| Compound | Symmetry | Functional | Formation energy [eV per atom] |
|---|---|---|---|
| Cu8Sn | No. 139 | r2SCAN meta-GGA | 0.04 |